DFT results

Q: What does r2SCAN+rVV10 give for a-As50Te32Se18 (at.%) (remark: a learned potential made the glass)?
A: The ρ is 5.051 g cm⁻³, the Young's modulus E is 19.3 GPa, the average coordination number Z is 2.52, the average nearest-neighbor bond length is 2.557 Å and the formation energy is 0.0741 eV atom⁻¹.